single Mg adatom on one-layer WSe2, unreacted on the surface by rev-vdW-DF2 (remark: the same calculation in r2SCAN+rVV10 missed its lab check) → binding energy against the free atom (positive if bound) 0.26 eV
one In adatom on H-terminated Ru(0001) with H in every fcc hollow, unreacted on the surface by RPBE (remark: the same calculation in r2SCAN+rVV10 missed its lab check) → binding energy against the free atom (positive if bound) 1.90 eV
adsorbed Co monomer on the p(2×2) buckled-dimer phase of clean Si(100), unreacted on the surface by r2SCAN+rVV10 (remark: this method missed its lab check; an atom lies within the surface) → binding energy against the free atom (positive if bound) 3.85 eV
single Rh atom adsorbed on clean NiAl(110), unreacted on the surface by r2SCAN+rVV10 (remark: this method missed its lab check) → binding energy against the free atom (positive if bound) 4.60 eV
single Ta adatom on a free monolayer of MoS2, with one top S in 16 missing, unreacted on the surface by HSE06+D3(BJ)//r2SCAN+rVV10 (remark: the same calculation in r2SCAN+rVV10 missed its lab check) → binding energy against the free atom (positive if bound) 6.64 eV
single Ir adatom on hydroxylated monoclinic HfO2(-111), with 2.3 terminal OH and 2.3 bridging OH per nm², with any surface reaction taken into account by rev-vdW-DF2 (remark: the same calculation in r2SCAN+rVV10 missed its lab check; it reacts with the surface, and a lower structure may well be missing) → binding energy against the free atom (positive if bound) 3.71 eV
one Sn atom adsorbed on the bare (0001) surface of α-Al2O3, unreacted on the surface by r2SCAN+rVV10 (remark: this method missed its lab check) → binding energy against the free atom (positive if bound) 1.92 eV
single Ta atom adsorbed on clean GaN(10-10), unreacted on the surface by rev-vdW-DF2 (remark: the same calculation in r2SCAN+rVV10 missed its lab check) → binding energy against the free atom (positive if bound) 6.28 eV
single Mo atom adsorbed on clean MgO(100), unreacted on the surface by r2SCAN+rVV10 (remark: this method missed its lab check) → binding energy against the free atom (positive if bound) 0.64 eV
a single Ag adatom on θ-TaN(0001), with a full layer of NH in the places of the next N, unreacted with the surface by r2SCAN+rVV10 (remark: this method missed its lab check; the program warned about an electronic state; the slab's magnetism may be an artefact; an idealized termination) → binding energy against the free atom (positive if bound) 0.53 eV
single Al atom adsorbed on clean TiN(100), unreacted on the surface by GGA-PBEsol (remark: the same calculation in r2SCAN+rVV10 missed its lab check) → binding energy against the free atom (positive if bound) 2.81 eV
single Ir adatom on α-cristobalite SiO2(101) with 4.9 Si-CH3 per nm², unreacted on the surface by r2SCAN+rVV10 (remark: this method missed its lab check; rests on an intact structure that is metastable against reacting with the surface) → binding energy against the free atom (positive if bound) 0.63 eV
single Co adatom on one-layer WS2, unreacted on the surface by r2SCAN+rVV10 (remark: this method missed its lab check) → binding energy against the free atom (positive if bound) 2.14 eV
lone Mo adatom on an octahedrally coordinated (1T) HfS2 monolayer, unreacted on the surface by rev-vdW-DF2 (remark: the same calculation in r2SCAN+rVV10 missed its lab check) → binding energy against the free atom (positive if bound) 4.08 eV
isolated In adatom on W(110), unreacted on the surface by RPBE (remark: the same calculation in r2SCAN+rVV10 missed its lab check) → binding energy against the free atom (positive if bound) 2.55 eV
graphene-supported single Rh adatom, unreacted on the surface by rev-vdW-DF2 (remark: the same calculation in r2SCAN+rVV10 missed its lab check) → binding energy against the free atom (positive if bound) 1.89 eV
single Mo adatom on monolayer h-BN, unreacted on the surface by HSE06+D3(BJ)//r2SCAN+rVV10 (remark: the same calculation in r2SCAN+rVV10 missed its lab check) → binding energy against the free atom (positive if bound) 0.38 eV
a single In adatom on bare AlN(10-10), unreacted with the surface by HSE06+D3(BJ)//r2SCAN+rVV10 (remark: the same calculation in r2SCAN+rVV10 missed its lab check; the program warned about an electronic state) → binding energy against the free atom (positive if bound) 2.23 eV